Crystal & Symmetry & Case & Theory & Result \\
\hline
CuAu-ordered GaAlAs2 & P-4m2 & - & PBEsol on HSE06 bands+SOC & orientation-averaged electron mobility at room temperature 1357 cm²/Vs; basal-plane electron mobility at room temperature 1310 cm²/Vs; electron mobility along the c axis at room temperature 1450 cm²/Vs; one-third of the trace of the hole mobility tensor at room temperature 226.2 cm²/Vs; in-plane (ab) hole mobility at room temperature 225.1 cm²/Vs; c-axis μ$_{p}$ at room temperature 228.5 cm²/Vs \\
antifluorite Li$_{2}$Te & - & under 4.5 GPa pressure & PBEsol on HSE06 bands+SOC & orientation-averaged electron mobility at room temperature 232.2 cm²/Vs; one-third of the trace of the hole mobility tensor at room temperature 99.84 cm²/Vs \\